DFT results

Within r²SCAN on r²SCAN+rVV10 geometries, an F atom (bonded to C; one of 6 alike) of gaseous (hexafluoroacetylacetonato)(vinyltrimethylsilane)copper (Cu(hfac)(vtms)) (in the isolated-molecule limit) is found to have a Q_Bader of F (ground state) of -0.66 e, a Q_Bader of F (final state, incl. core-hole charge) of 0.07 e and a max–min spread in initial-state F 1s chemical shifts among like atoms of 0.13 eV.

Interstitial F at the intrinsic stacking fault on (111) in Rh (space group Fm-3m) was studied in r²SCAN, where its Bader charge of F at the lowest-energy site in the fault equals -0.66 e, its nearest-neighbor distance of F at the most stable fault site equals 1.992 Å, its net atomic charge of F from Bader analysis, far from the fault equals -0.65 e, its shortest interatomic distance to F at a site far from the fault equals 1.992 Å and its defect relaxation volume away from the fault, in the bulk-like region equals 14.8 Å³.

Within r²SCAN on r²SCAN+rVV10 geometries, an F atom (bonded to C, and to Al of the surface) of intact adsorbed CH3F on amorphous Al2O3 with 7.2 OH per nm² (coverage 0.90 per nm²) (remark: one small patch, and a learned potential made the glass; the surface is metastable, as it has a lower form) is found to have a Q_Bader of F (ground state) of -0.71 e, a Q_Bader of F (final state, incl. core-hole charge) of 0.02 e and an increase in the adsorbate's Bader electron population with the core hole (an overestimate of the charge transfer) of 0.10.

F(i) migration in OsAl (space group Pm-3m) (highest-energy TS for 3D migration, F coordination: 2 Al + 3 Os) was studied in r²SCAN, where its q_Bader(F) equals -0.90 e and its QTAIM atomic basin volume of F equals 8.1 Å³.

Within r²SCAN on r²SCAN+rVV10 geometries, an F atom (in C4F6; bonded to C; F-C 1.31 Å; one of 3 alike) of reacted hexafluorobutadiene (turned into C5H3F6 (with CH3 from the slab, on Si)) on α-cristobalite SiO2(101) surface with 2.4 OSi(CH3)3 and 2.4 OH groups per nm² (at a coverage of 0.61/nm²) (remark: one of several forms of this termination; other products may be lower) is found to have a Q_Bader of F (ground state) of -0.66 e, a Q_Bader of F (final state, incl. core-hole charge) of 0.06 e, an increase in the adsorbate's Bader electron population with the core hole (an overestimate of the charge transfer) of 0.16 and a max–min spread in initial-state F 1s chemical shifts among like atoms of 0.56 eV.

F trapped at a vacancy of C in TaC (space group Fm-3m) (F next to 6 Ta and 12 C) was studied in r²SCAN, where its q_Bader(F) equals -0.92 e and its QTAIM atomic basin volume of F equals 10.0 Å³.

Within r²SCAN on r²SCAN+rVV10 geometries, an F atom (bonded to Ge; one of 4 alike) of gaseous germanium tetrafluoride (GeF4) (in the isolated-molecule limit) is found to have a Q_Bader of F (ground state) of -0.67 e and a Q_Bader of F (final state, incl. core-hole charge) of 0.07 e.

An F atom (in HF, which has no bond to the surface; bonded to H) of reacted XeF2 (split into Xe (with no bond to the surface), F (on Ru) and HF (with H from the slab, with no bond to the surface)) on 1 ML H(fcc)/Ru(0001) (at a coverage of 0.99/nm²) was studied in r²SCAN on r²SCAN+rVV10 geometries (remark: other products may be lower), where its Q_Bader of F (ground state) equals -0.79 e, its Q_Bader of F (final state, incl. core-hole charge) equals -0.09 e and its increase in the adsorbate's Bader electron population with the core hole (an overestimate of the charge transfer) equals 0.36.

Within r²SCAN on r²SCAN+rVV10 geometries, an F atom (in F4H2MoN; bonded to Mo) of the adsorbed product of the step N-MoF5* + NH3 → N-MoF4(NH2)* + HF (earlier: MoF6 binds at N-H and loses F as HF) on NH2- and NH-covered beta-phase Si3N4(0001) (6.0 and 6.0 per nm², respectively) (at a coverage of 0.67/nm²) (remark: the product may have lower forms) is found to have a Q_Bader of F (ground state) of -0.67 e.

A surface F atom (bonded to 3 In; 1.2 Å below the surface's top heavy atom; one of 4 alike) of fluorinated cubic In2O3(111) (bixbyite structure, θ_F = 10.1 nm⁻²) was studied in r²SCAN on r²SCAN+rVV10 geometries (remark: one of several forms of this termination), where its Q_Bader of F (ground state) equals -0.76 e, its Q_Bader of F (final state, incl. core-hole charge) equals -0.04 e and its max–min spread in initial-state F 1s chemical shifts among like atoms equals 0.21 eV.

An F atom (in ClF2; bonded to Cl) of reacted ClF3 (split into ClF2 (on In and O) and F (on Zn)) on bare amorphous InGaZnO4 (coverage 0.86 per nm²) was studied in r²SCAN on r²SCAN+rVV10 geometries (remark: one small patch, and a learned potential made the glass; other products may be lower), where its Q_Bader of F (ground state) equals -0.44 e.

An F atom (in C2F3O2; bonded to C; one of 3 alike) of the adsorbed product of the step OH* + CF3COOH → O2CCF3* + H2O on hydroxylated m-ZrO2(-111) slab with 4.5 bridge-bonded OH per nm² of surface (at a coverage of 0.75/nm²) was studied in r²SCAN on r²SCAN+rVV10 geometries (remark: the product may have lower forms), where its Q_Bader of F (ground state) equals -0.66 e, its Q_Bader of F (final state, incl. core-hole charge) equals 0.08 e and its increase in the adsorbate's Bader electron population with the core hole (an overestimate of the charge transfer) equals 0.11.